Computed values

| compound | symmetry | case | functional | remark | binding energy Eb (C_O[4+] + Liᵢ[1+] -> (C_O–Liᵢ)[5+], isolated defects minus complex) [eV] |
|---|---|---|---|---|---|
| monoclinic HfO₂ | P2₁/c, No. 14 | complex of substitutional C on the O site and the Li interstitial | r²SCAN | C_O–Li_i(+5) may not be converged | -0.46 |